Computed values

| compound | system | theory | remark | result |
|---|---|---|---|---|
| bilayer of a-HfO2 on top of a-In2O3 | Hf atom (bonded to 6 O at 2.01 to 2.60 Å; 2.4 Å from the defect's centre; 0.6 Å into the amorphous HfO2 from the interface) at an O vacancy (charge +2; at the interface) in a stack | r2SCAN ΔSCF on HSE06 geometries | atoms' shifts narrowly missed their lab check; one small model of the interface; includes a wider rearrangement of the stack; the frozen core made Hf's shifts 21% too large in test molecules | core-level Hf 4f binding-energy shift (relative to the same atom without the defect) 0.44 eV |
| C-type Y2O3 | hafnium–hydrogen defect pair (Hf(Y)–H(i)), charge 0, on the Y site with 6 O at 2.28 Å, atom: Hf with 6 O at 2.06 to 2.14 Å, part of the defect | PBEsol ΔSCF on r2SCAN geometries | such values missed their lab check, which had only other elements; the frozen core may make Hf's shifts 10 to 20% too large | core-level Hf 4f binding-energy shift (relative to Hf on Y's site at charge +1) -0.30 eV |
| bilayer of a-HfO2 on top of a-Al2O3 | Hf atom (bonded to 6 O at 2.07 to 2.26 Å and 1 Al at 3.10 Å; 2.1 Å from the defect's centre; 1.4 Å into the amorphous HfO2 from the interface) at an O vacancy (charge 0; 0.1 Å into the amorphous Al2O3 from the interface) in a stack | PBEsol ΔSCF on HSE06 geometries | atoms' shifts narrowly missed their lab check; one small model of the interface; a lower structure may be missing; the frozen core made Hf's shifts 21% too large in test molecules | core-level Hf 4f binding-energy shift (relative to the same atom without the defect) -0.31 eV; initial-state part of the Hf 4f shift (relative to the same atom without the defect) 0.05 eV; final-state (screening) part of the Hf 4f shift (relative to the same atom without the defect) -0.36 eV |
| o-phase Hf0.5Zr0.5O2(100) on an amorphous SiO2 layer | Hf atom (bonded to 1 H at 2.02 Å and 7 O at 2.07 to 2.29 Å; bonded to the added H; 3.7 Å into the orthorhombic Hf0.5Zr0.5O2 from the interface) at interstitial H (charge -1; 4.2 Å into the orthorhombic Hf0.5Zr0.5O2 from the interface) in a stack | HSE06 ΔSCF | atoms' shifts narrowly missed their lab check; one small model of the interface; the alloy is an ordered stand-in; the frozen core made Hf's shifts 21% too large in test molecules | core-level Hf 4f binding-energy shift (relative to the mean line inside the orthorhombic Hf0.5Zr0.5O2 without the defect) -0.34 eV |